Simulation summary

Compound	Case	Functional	Remark	Result
amorphous indium gallium zinc oxide with an atomic ratio of In:Ga:Zn = 3:1:1	O atom (neighbours Zn at 1.91 Å (which has 4 O), Zn at 1.97 Å (3 O), In at 2.04 Å (4 O); 2.39 Å from the defect) at an O vacancy (charge 0; the missing O was bonded to 2 In and 2 Zn; nearest metals Zn at 1.6 Å, Zn at 1.8 Å, In at 1.8 Å, In at 2.5 Å and Zn at 3.7 Å), convolved with a 1 eV broadening function, energies calibrated on the observed peak of ZnO	r2SCAN with half a core hole	not checked against measurements; a learned potential made the glass	absolute height of the 1st of 4 peaks in the oxygen K-edge absorption spectrum 0.69 Mb; O K-edge absorption cross section at the 2nd of 4 peaks 0.73 Mb; O K-edge NEXAFS cross section at the 3rd of 4 maxima 1.04 Mb; photoabsorption cross-section σ at O K-edge peak 4 of 4 0.65 Mb
SiO₂ on strained Si₀.₅Ge₀.₅(001) lattice-matched in plane to Si	Si atom (bonded to 3 O at 1.63 to 1.65 Å and 1 Si at 2.47 Å; 1.4 Å from the defect's centre; 5.9 Å into the amorphous SiO2 from the other interface) at an O vacancy (charge 0; 5.6 Å into the amorphous SiO2 from the interface) in a stack	DFT-HSE06	one small model of the interface; the alloy is an ordered stand-in	IAO-derived net atomic charge q(Si) in the ground state 1.39 e
indium gallium oxide (amorphous, 1 In per 5 Ga)	O atom (neighbours Ga at 1.85 Å (which has 3 O), Ga at 1.92 Å (4 O), Ga at 2.05 Å (5 O); 2.36 Å from the defect) at an O vacancy holding one H (charge +1; as H on metal; the missing O was bonded to 3 Ga; nearest metals Ga at 1.7 Å, Ga at 2.1 Å, Ga at 2.2 Å, Ga at 3.4 Å and Ga at 3.6 Å)	HSE06 on r2SCAN geometries	such values missed their lab check; a learned potential made the glass; the structure isn't a minimum in HSE06	oxygen-17 quadrupolar coupling C_Q 6.82 MHz; quadrupolar asymmetry 0.73
the reaction HI* → H* + I* on Ru(0001) precovered with 9.8 CO per nm²	1.02 nm² cell	r2SCAN+rVV10//rev-vdW-DF2	the same calculation in rev-vdW-DF2 missed its lab check on clean surfaces' barriers; the clean surface's value is doubtful; the saddle is mainly another motion than the bond's breaking	ETS(covered) − ETS(clean), both relative to the gas phase 0.16 eV
the reaction H2O2* → OOH* + H* on Ir(111) precovered with 1.9 (MeCp) per nm²	1.61 nm² cell	rev-vdW-DF2	not checked against measurements; an adsorbed state may be short-lived	energy of reaction with all species adsorbed separately -0.26 eV
Ti diffusion along the coincidence interface of Ru(0001) with two sheets of graphene	commensurate 13:16 surface cells, θ = 13.9°, ε(graphene) = -1%, -1%	RPBE+D4	the same calculation in r2SCAN missed its lab check; an idealized interface; its electronic state is unsure; its dispersion energy is unsure	energy difference between substitutional Ti and the most stable state of Ti there 0.00 eV; energy of the Ti–vacancy pair on the Ru lattice sites above the Ti ground-state configuration there 1.43 eV
C interstitial near the nitrided SiO₂/4H-SiC interface on the polar faces	0.6 Å into the amorphous SiO2 from interface 2, the C face, (000-1), of 4H-SiC against nitrided SiO2, bonded to 1 C + 3 Si at charge +2, bonded to 1 C + 2 Si at charge -4	HISS	one site in one model; includes a wider rearrangement of the stack; its depth differs with its charge; the same calculation in HSE06 missed its lab check	spacing of the (q/q−1) and (q+1/q) charge transition levels, U_eff = ε(q/q−1) − ε(q+1/q), at q = +1 -0.09 eV
4H-SiC	complex formed by a vacancy on the C sublattice and H at an interstitial site, quasi-cubic (k) C site, total magnetic moment 1 μB for q = +2 and 0 μB for q = +1, metastable configuration for q = +2	DD-r2SCAN	one charge is never the lowest (negative U); such values missed their lab check	emission bandwidth at 0 K for electron capture by a center of charge +2 0.44 eV
(101̄4) CoCl₂	reaction Co* + Cl* + H2O(g) → Co(OH)* + HCl(g) at a top Co atom (originally bonded to 5 Cl), cell area 1.49 nm²	RPBE//r2SCAN+rVV10	not checked against measurements	ΔE_rxn for the ligand-uptake step 0.40 eV
interstitial H near the interface of amorphous Al2O3 on amorphous Si3N4	2.4 Å into the amorphous Si3N4 from interface 2, bonded to 1 N at charge +1, bonded to 1 Si at charge -1	TASK	one site in one model; not converged with the cell's size; its depth differs with its charge; the same calculation in HSE06 missed its lab check	spacing of the (q/q−1) and (q+1/q) charge transition levels, U_eff = ε(q/q−1) − ε(q+1/q), at q = 0 -3.98 eV
SiO₂(101) (α-cristobalite, 4.9 single silanols/nm²)	band of the O-H stretch of weakly hydrogen-bonded OH bonded to Si (the higher in wavenumber of 2 such; one mode per cell) at the reacting site after the step O-Hf(C5H5)(OH)2* + H2O → O-Hf(OH)3* + CpH (earlier: HfCp(NMe2)3 binds at O-H and loses NMe2 as HNMe2, then H2O replaces the grafted group's NMe2 with OH, releasing HNMe2 (twice)), simulation cell of 1.6 nm²	DFT-PBEsol	not checked against measurements; the product may have lower forms	IR intensity per cell from the dynamic dipole normal to the surface 0.3 km/mol
hydroxylated monoclinic ZrO2(001), with 7.5 bridging OH per nm²	band of the bend of OH bonded to two Zr (the highest in wavenumber of 4 such; 4 modes per cell), 1.1 nm² cell	r2SCAN+rVV10	such values missed their lab check in r2SCAN+rVV10	harmonic wavenumber of the lowest mode in the band 1036 cm-1; maximum harmonic wavenumber among the band's modes 1040 cm-1